First-principles data

formula, system, functional, remark, "C 1s core-electron binding energy shift ΔCEBE referenced to defect-free bulk (initial-state model, mean of 2 atoms at a distance of 2.2 Å from the defect centre) [eV]", Si 2p binding energy shift relative to defect-free bulk in the initial-state approximation (single atom 2.5 Å from the defect centre) [eV], C 1s binding energy shift relative to defect-free bulk in the initial-state approximation (single atom 2.6 Å from the defect centre) [eV], "Si 2p core-electron binding energy shift ΔCEBE referenced to defect-free bulk (initial-state model, mean of 2 atoms at a distance of 2.8 Å from the defect centre) [eV]", "Si 2p core-electron binding energy shift ΔCEBE referenced to defect-free bulk (initial-state model, mean of 2 atoms at a distance of 2.9 Å from the defect centre) [eV]", "C 1s core-electron binding energy shift ΔCEBE referenced to defect-free bulk (initial-state model, mean of 2 atoms at a distance of 3.1 Å from the defect centre) [eV]"
4H-SiC, "substitutional Al impurity at the Si site adjacent to a substitutional F impurity at the C site, 4H polytype, charge 0, on the C site with 4 Si at 1.89 Å and the Si site with 4 C at 1.89 to 1.90 Å", r²SCAN, such values missed their lab check, -0.67, 0.98, -0.35, 0.08, -0.04, 0.00